DFT results

rev-vdW-DF2//r²SCAN+rVV10 run on S-substituted amorphous InGaZnO4 (1.7 O/nm² replaced, initially bare surface), reaction O(surface) + 1/2 S2(g) → S(surface) + 1/2 O2(g), cell area 1.16 nm² (remark: not checked against measurements; one patch of a glass that a learned potential made) finished: coverage-averaged reaction energy, 0 → this coverage = 0.34 eV
rev-vdW-DF2//r²SCAN+rVV10 run on previously adsorbate-free (-111) face of monoclinic-phase HfO2 in which 0.8 oxygen atoms per nm² have been exchanged for sulfur, reaction O(surface) + 1/2 S2(g) → S(surface) + 1/2 O2(g), cell area 1.31 nm² (remark: not checked against measurements) finished: coverage-averaged reaction energy, 0 → this coverage = 1.32 eV
HSE06//r²SCAN+rVV10 run on initially clean Ge(100)-p(2×2) with buckled dimers after adsorption of 18.8 O atoms per nm², reaction H2O(g) → O(surface) + H2(g), cell area 1.28 nm² (remark: r2SCAN+rVV10 missed its lab check on metals; a rebuilt layer, which a real surface needn't reach) finished: coverage-averaged reaction energy, 0 → this coverage = 0.04 eV
HSE06//r²SCAN+rVV10 run on initially bare monoclinic ZrO2(-111), after replacing 1.5 O per nm² by S, reaction O(surface) + 1/2 S2(g) → S(surface) + 1/2 O2(g), 1.33 nm² cell (remark: not checked against measurements) finished: coverage-averaged reaction energy, 0 → this coverage = 1.20 eV
r²SCAN+rVV10 run on initially bare Au(100), after adsorbing 5.9 Br per nm², reaction HBr(g) → Br(surface) + 1/2 H2(g), 1.34 nm² cell (remark: this method missed its lab check) finished: coverage-averaged reaction energy, 0 → this coverage = -0.95 eV
rev-vdW-DF2//r²SCAN+rVV10 run on hydroxylated rutile SnO2(110), with 4.7 terminal OH and 4.7 bridging OH per nm², after adsorbing 4.7 HF per nm², reaction HF(g) → HF(surface, split or whole), cell area 1.29 nm² (remark: not checked against measurements; sensitive to the slab's thickness) finished: coverage-averaged reaction energy, 0 → this coverage = -0.97 eV, mean energy of reaction for raising the coverage from 3.1 per nm² to this value = -1.06 eV
rev-vdW-DF2//r²SCAN+rVV10 run on clean NiAl(110) surface after uptake of 13.0 H atoms/nm², reaction H(g) → H(surface), cell area 0.92 nm² (remark: r2SCAN+rVV10 missed its lab check) finished: coverage-averaged reaction energy, 0 → this coverage = -2.59 eV
r²SCAN+rVV10 run on Si(100)-(2×1) with one OH and one H on each dimer, all OH on the same side of the dimer row, after replacing 0.8 OH per nm² by F, reaction OH(surface) + HF(g) → F(surface) + H2O(g), cell area 1.18 nm² (remark: this method missed its lab check on metals) finished: coverage-averaged reaction energy, 0 → this coverage = -0.35 eV
rev-vdW-DF2//r²SCAN+rVV10 run on hydroxylated bixbyite In2O3(111), with 3.4 bridging OH per nm², after replacing 3.4 OH per nm² by Cl, reaction OH(surface) + HCl(g) → Cl(surface) + H2O(g), cell area 1.78 nm² (remark: not checked against measurements) finished: coverage-averaged reaction energy, 0 → this coverage = -0.66 eV, mean energy of reaction for raising the coverage from 2.3 per nm² to this value = -0.34 eV
r²SCAN+rVV10 run on clean Al(110) surface after uptake of 6.7 Br atoms/nm², reaction 1/2 Br2(g) → Br(surface), cell area 0.90 nm² (remark: this method missed its lab check) finished: coverage-averaged reaction energy, 0 → this coverage = -2.15 eV, mean energy of reaction for raising the coverage from 4.4 per nm² to this value = -2.10 eV
RPBE//r²SCAN+rVV10 run on clean Ru(0001) surface after uptake of 7.9 H atoms/nm², reaction H(g) → H(surface), cell area 0.76 nm² (remark: r2SCAN+rVV10 missed its lab check) finished: coverage-averaged reaction energy, 0 → this coverage = -2.72 eV
r²SCAN+rVV10 run on 4H-SiC(0001), with one H on each top Si atom, after adsorbing 6.1 O per nm², reaction 1/2 O2(g) → O(surface), cell area 0.98 nm² (remark: this method missed its lab check on metals; a rebuilt layer, which a real surface needn't reach; on the hexagonally stacked one of this polytype's two terraces; this coverage is unstable against its neighbours, or a lower structure was missed) finished: coverage-averaged reaction energy, 0 → this coverage = -3.86 eV, mean energy of reaction for raising the coverage from 2.0 per nm² to this value = -4.02 eV
r²SCAN+rVV10 run on clean Cu(111) surface after uptake of 1.5 Cl atoms/nm², reaction 1/2 Cl2(g) → Cl(surface), cell area 0.66 nm² (remark: this method missed its lab check) finished: coverage-averaged reaction energy, 0 → this coverage = -2.30 eV
(RPA+rSE)@PBEsol//r²SCAN+rVV10 run on HF-dosed SiO2 (0001) surface (α-quartz, initially 9.7 geminal Si-OH per nm²) after adsorption of 1.4 HF per nm², reaction HF(g) → HF(surface, split or whole), cell area 1.44 nm² (remark: not checked against measurements) finished: coverage-averaged reaction energy, 0 → this coverage = -0.71 eV
rev-vdW-DF2//r²SCAN+rVV10 run on rearranged bare (010) surface of β-Ga2O3 after fluorine replaces 5.1 oxygen atoms per square nanometer in a ratio of 2 F to one O, reaction O(surface) + 2 HF(g) → 2 F(surface) + H2O(g), cell area 1.37 nm² (remark: not checked against measurements; a rebuilt layer, which a real surface needn't reach) finished: coverage-averaged reaction energy, 0 → this coverage = -1.83 eV, mean energy of reaction for raising the coverage from 2.9 per nm² to this value = -1.78 eV
HSE06//r²SCAN+rVV10 run on GaN(0001), with NH2 on three in four of the top Ga atoms and NH3 on the rest, after replacing 2.9 NH2 per nm² by F, reaction NH2(surface) + 1/2 F2(g) → F(surface) + 1/2 N2(g) + H2(g), 1.05 nm² cell (remark: not checked against measurements; the polar slab has an unscreened field) finished: coverage-averaged reaction energy, 0 → this coverage = -3.00 eV
r²SCAN+rVV10 run on clean Pd(111) surface after uptake of 7.6 H atoms/nm², reaction 1/2 H2(g) → H(surface), cell area 0.79 nm² (remark: this method missed its lab check; its electronic state is in doubt; r2SCAN+rVV10's magnetism here may be an artefact) finished: coverage-averaged reaction energy, 0 → this coverage = -0.61 eV, mean energy of reaction for raising the coverage from 5.1 per nm² to this value = -0.57 eV
RPBE//r²SCAN+rVV10 run on otherwise bare NiSi(010) slab (Pnma, with b the smallest lattice parameter) carrying 0.9 I adatoms per nm², reaction HI(g) → I(surface) + 1/2 H2(g), cell area 1.13 nm² (remark: not checked against measurements; the starting surface has a lower form) finished: coverage-averaged reaction energy, 0 → this coverage = -1.22 eV
rev-vdW-DF2//r²SCAN+rVV10 run on β-Si3N4(0001) with 6.0 NH2 and 6.0 NH per nm², after replacing 0.7 NH2 per nm² by Cl, reaction NH2(surface) + HCl(g) → Cl(surface) + NH3(g), 1.50 nm² cell (remark: not checked against measurements) finished: coverage-averaged reaction energy, 0 → this coverage = -0.43 eV
r²SCAN+rVV10 run on clean Pt(111) surface after uptake of 15.0 O atoms/nm², reaction O(g) → O(surface), cell area 0.80 nm² (remark: this method missed its lab check; a rebuilt layer, which a real surface needn't reach; r2SCAN+rVV10's magnetism here may be an artefact) finished: coverage-averaged reaction energy, 0 → this coverage = -3.74 eV
RPBE//r²SCAN+rVV10 run on F-modified α-Al2O3(0001) with 15.3 nm⁻² bridge-bonded F, after 2:1 F-for-O substitution of 2.2 O nm⁻², reaction O(surface) + 2 HF(g) → 2 F(surface) + H2O(g), cell area 1.37 nm² (remark: not checked against measurements; a rebuilt layer, which a real surface needn't reach) finished: coverage-averaged reaction energy, 0 → this coverage = -0.63 eV, mean energy of reaction for raising the coverage from 1.5 per nm² to this value = -1.47 eV
rev-vdW-DF2//r²SCAN+rVV10 run on Si0.5Ge0.5(100)-(2×1), with one H on each dimer atom, after replacing 1.6 H per nm² by Cl, reaction H(surface) + HCl(g) → Cl(surface) + H2(g), 1.23 nm² cell (remark: r2SCAN+rVV10 missed its lab check on metals; one random arrangement of the alloy) finished: coverage-averaged reaction energy, 0 → this coverage = -0.86 eV, mean energy of reaction for raising the coverage from 0.8 per nm² to this value = -0.85 eV
r²SCAN+rVV10 run on initially bare wurtzite ZnO(10-10) in which 6.0 O per nm² have been substituted by S, reaction O(surface) + 1/2 S2(g) → S(surface) + 1/2 O2(g), cell area 1.34 nm² (remark: not checked against measurements) finished: coverage-averaged reaction energy, 0 → this coverage = 0.71 eV
r²SCAN+rVV10 run on clean Mo(110) surface after uptake of 4.8 Cl atoms/nm², reaction 1/2 Cl2(g) → Cl(surface), cell area 0.84 nm² (remark: this method missed its lab check) finished: coverage-averaged reaction energy, 0 → this coverage = -3.27 eV, mean energy of reaction for raising the coverage from 3.6 per nm² to this value = -3.22 eV